crystal & symmetry & case & method & remark & result \\
\hline
MgZnAl$_2$GeTe$_3$ & Pmc2$_1$, orthorhombic & - & a search for surface states (r2SCAN) & - & calculated extent of unoccupied surface states into the band gap 0.00 eV; calculated in-gap extent of occupied surface states above the bulk VBM 0.00 eV; calculated combined extension of occupied and unoccupied surface states into the gap 0.00 eV \\
Zr$_{11}$C$_{10}$O$_2$ & P$\bar{3}$m1, trigonal & - & DFT-PBEsol & - & ΔE$_f$ -1.22 eV/atom \\
CdZnSi$_2$P$_4$ & I$\bar{4}$, tetragonal & - & hybrid DFT (HSE06) & - & total magnetic moment per atom 0.00 μ_B/atom \\
scandium gallium oxide ScGaO$_3$ & R$\bar{3}$, rhombohedral & - & DFT (r2SCAN) & - & mass density 5.08 g/cm³; formation energy ΔE$_{cp}$ relative to the most competing phases 56 meV per atom; cohesive energy (E$_{coh}$) 5.99 eV/atom \\
palladium sulfide Pd$_3$S$_2$ & R32, rhombohedral & (01$\bar{1}$2) face & RPBE & - & E$_{surf}$ 0.35 J m-2 \\
(100)-oriented Mg$_8$Zn$_8$Sn$_8$Ge$_8$AsN$_{31}$ surface & P1, triclinic & - & DFT (r2SCAN) & may be polar & E$_{surf}$ 1.54 J m-2 \\
Nb-Re-Ru-Au compound Nb$_2$ReRuAu$_2$ & Pmma, orthorhombic & - & DFT-PBEsol & - & G 56 GPa; modulus of elasticity 156 GPa \\
chromium(III) arsenate (CrAsO$_4$) & Imma, orthorhombic & - & hybrid DFT (HSE06) & - & atomic volume 12.8 A^3/atom \\
V-Ru-Ir compound VRu$_3$Ir$_2$ & Cmcm, orthorhombic & - & DFT (r2SCAN) & - & total magnetic moment per atom 0.00 μ_B/atom \\
Cs-Zn-In-Bi compound Cs$_2$ZnInBi$_2$ & P3m1, trigonal & - & r2SCAN+rVV10 & - & atomic volume 40.6 A^3/atom \\
AgP$_3$O$_8$ & P$\bar{1}$, triclinic & - & r2SCAN+rVV10 & - & hole self-trapping energy 1.05 eV; self-trapped hole (STH) level above E$_v$ 2.18 eV \\
ZnSO4 & Pnma & - & hybrid DFT (HSE06) & - & total magnetic moment per atom 0.00 μ_B/atom \\
VSbO$_2$F$_6$ & Amm2, orthorhombic & - & hybrid DFT (HSE06) & - & calculated smallest valence-to-conduction band separation at the same k-point 5.00 eV; calculated fundamental gap including spin–orbit effects 4.79 eV \\
Ca-Sc-Ru-Sn compound Ca$_2$Sc$_3$RuSn$_2$ & P4/mmm, tetragonal & - & DFT (r2SCAN) & - & mass density 4.50 g/cm³; formation energy ΔE$_{cp}$ relative to the most competing phases 7 meV per atom; cohesive energy (E$_{coh}$) 4.33 eV/atom; density of states at the Fermi level 0.17 per eV per atom \\
CsTi15N18 & P-31m & - & DFT (r2SCAN) & - & atomic volume 11.9 A^3/atom \\
LiBaF3 & Pm-3m & (221) surface & DFT (r2SCAN) & - & E$_{surf}$ 0.72 J m-2 \\
SrIn2P2 & R-3m & interstitial H & r2SCAN, against HSE06's band edges & - & donor CTL below the CB minimum 0.52 eV; acceptor energy level E$_A$ measured from the top of the valence band 0.33 eV; ionisation energy of the defect's deepest level with respect to the closer band edge 0.33 eV; formation energy of interstitial H⁺ with the Fermi level at the valence band maximum 1.37 eV \\
SrGe$_4$O$_9$ & P321, trigonal & - & HSE06 with spin-orbit coupling where it matters, at 300 K & - & electron density-of-states effective mass (HSE06) 0.38 m₀ \\
strontium calcium chromium oxide Sr$_8$Ca$_7$CrO$_{16}$ & P$\bar{1}$, triclinic & - & r2SCAN0 & - & maximum local magnetic moment 3.23 μB; saturation magnetization 0.10 T; FM stabilisation energy against the most favourable competing order 0.0 meV per magnetic atom \\
Ti$_4$Sb$_7$Se$_{17}$ & P1, triclinic & - & r2SCAN+D4 & - & total magnetic moment per atom 0.00 μ_B/atom \\
cesium scandium telluride CsSc$_3$Te$_4$ & P$\bar{3}$m1, trigonal & - & r2SCAN+rVV10 & - & calculated band-gap energy 0.00 eV \\
Ba-Sc-Ti-Tc compound BaSc$_4$Ti$_{22}$Tc$_{24}$ & P4/mmm, tetragonal & - & DFT (r2SCAN) & - & surface energy for the energetically favored orientation and termination 0.36 J m-2; work function of the most stable termination of the lowest-energy surface 2.48 eV \\
(11$\bar{1}$)-oriented Ge$_2$V$_2$O$_7$ surface & C2/c, monoclinic & - & r2SCAN+U & - & E$_{vac}$ − E$_{VBM}$ 5.53 eV \\
beryllium zirconium nitride Be$_4$ZrN$_4$ & P4/nbm, tetragonal & - & DFT (r2SCAN) & - & ΔE$_f$ -1.20 eV/atom \\